When the tantalum tungsten carbide Ta$_3$W$_2$C$_5$ (space group R-3m, rhombohedral) (+1.5% (0001) biaxial strain) is calculated with GGA-PBEsol, the average volume per atom is 10.9 Å3/atom.
When MgPbSeTe (space group P3m1, trigonal) (pressurized to 4.5 GPa) is calculated with WC, the average volume per atom is 30.4 Å3/atom.
When magnesium metagermanate (space group R32, rhombohedral) (+0.8% (11-20) biaxial strain) is calculated with mBJ (remark: doubtful), the reciprocal of the direction-averaged inverse hole effective mass is 3.266 m_0.
When intermetallic La$_3$Al (space group Pm-3m, cubic) (cell parameters taken from La$_3$Sn) is calculated with GGA-PBEsol, the D(E) averaged from about 0.2 eV below to about 0.2 eV above E$_F$ is 1.284 states/eV per atom.
When ordered CrAl$_{0.5}$Ga$_{0.5}$O$_3$ (space group R3, rhombohedral) is calculated with r²SCAN (remark: not the ground state), the net magnetization is 0.60 Bohr magnetons per atom.
We ran DFT-LDA on 4H-tin disulfide and found that its Hill-averaged shear modulus G$_H$ is 26.87 GPa, its Young's modulus E in the Hill approximation is 66.40 GPa, its structural energy difference relative to the Fd-3m form is -8.12 meV per atom and its Poisson's ratio (Hill) is 0.236.
We ran SevenNet-0 (machine-learned potential) on the indium scandium aluminum oxide In$_2$ScAlO$_6$ (space group P-6m2, hexagonal) and found that its bulk elastic modulus is 169 GPa.
When the cesium lanthanum bismuth oxide CsLaBi$_2$O$_7$ (space group P4/mmm, tetragonal) is calculated with GGA-PBEsol (remark: doubtful), the D(E) averaged from about 0.4 eV below to about 0.4 eV above E$_F$ is 0.145 states/eV per atom.